Task: estimate the r²SCAN+U result for SrDy₂CuO₅ (No. 62).
Answer: magnitude of the Cu quadrupole coupling constant 72.1 MHz and highest zero-field quadrupole resonance frequency of the Cu nuclei 36.1 MHz

Task: estimate the r²SCAN+rVV10 result for Pd3As2S8 (P-3m1).
Answer: energy offset between the first and second valence bands 0.00 eV

Q: What does DFT (r2SCAN) give for LaAg₅Al₂ (No. 71)?
A: The ε_2^inter(0.5 eV) is 91, the ε_2^inter(0.75 eV) is 63, the ε_2^inter(1 eV) is 38, the ε_2^inter(1.25 eV) is 29, the ε_2^inter(1.5 eV) is 21 and the ε_2^inter(2 eV) is 10.

Task: estimate the DFT (r2SCAN) result for HfZr₅N₄ (No. 12).
Answer: perceptual lightness L* 79, CIELAB a* -2, CIE 1976 b* coordinate 7 and CIELAB chroma C* 7

Task: estimate the DFT (r2SCAN) result for Rh2IrO6 (Pnnm).
Answer: free-carrier plasma energy without interband screening 2.24 eV, minimum unscreened ħω_p over polarizations 1.32 eV, first (lowest) plasmon energy 10.33 eV, opaque-surface solar absorptance α_sol 64 %, visible light transmission (VLT) through a 10 nm film 55 % and width of the hyperbolic frequency range 0.00 eV

Q: What does hybrid DFT (HSE06) give for Mg₃CdBr₈ (No. 166)?
A: The computed bandgap energy is 4.47 eV.

Q: What does r²SCAN+rVV10 give for C₁₉H₁₆N₂O₄ (No. 1)?
A: The elastic stiffness constant C11 is 17.1 GPa, the elastic stiffness constant C12 is 8.6 GPa, the elastic stiffness constant C13 is 11.9 GPa, the elastic stiffness constant C22 is 22.1 GPa, the elastic stiffness constant C23 is 3.6 GPa and the elastic stiffness constant C33 is 127 GPa.

Q: What does DFT (r2SCAN) give for La₃Ni₄Sn₂ (No. 12)?
A: The elastic stiffness constant C11 is 98.8 GPa, the elastic stiffness constant C12 is 66.6 GPa, the elastic stiffness constant C13 is 68.2 GPa, the elastic stiffness constant C22 is 132 GPa, the elastic stiffness constant C23 is 70.0 GPa and the elastic stiffness constant C33 is 100 GPa.

Task: estimate the r²SCAN+U result for SrVSi2O6 (C2/c).
Answer: average Bader volume per Sr atom 15.9 Å3, average Bader volume per V atom 10.0 Å3, average Bader volume per Si atom 2.8 Å3 and average Bader volume per O atom 14.5 Å3

Task: estimate the DFT (r2SCAN) result for La₂Pt₂Cu (No. 71).
Answer: real part of the relative permittivity at 633 nm 0.08 and imaginary dielectric function ε_2(633 nm) 17

Q: What does DFT (r2SCAN) give for Bi₃AuO₆ (No. 36)?
A: The minimum gold–oxygen bond distance d_min is 1.99 Å and the minimum bismuth–oxygen bond distance d_min is 2.19 Å.

Q: What does DFT (r2SCAN) give for Ti₅Fe₄Pt (No. 123)?
A: The real part of the relative permittivity at 633 nm is 0.76 and the imaginary dielectric function ε_2(633 nm) is 17.